Simulation summary

| formula | symmetry | functional | mixing energy relative to K and Li in the Im-3m structure [meV atom⁻¹] |
|---|---|---|---|
| KLi | Pm-3m | PET-MAD-S 1.6 (machine-learned potential) | 154.5 |